Calculated properties

- bond scission of adsorbed CH<sub>3</sub>CH that gives CH<sub>3</sub>C* and H* on rhodium (100): harmonic transition-state theory on rev-vdW-DF2 (remark: this method missed its lab check on barriers) 200 °C forward rate constant, log10(k/s⁻¹) 13.0, 300 °C forward rate constant, log10(k/s⁻¹) 13.1, 400 °C forward rate constant, log10(k/s⁻¹) 13.1, log10 of the reverse rate coefficient in s⁻¹ per surface site at 300 °C, for unit coverages of the reacting species 4.9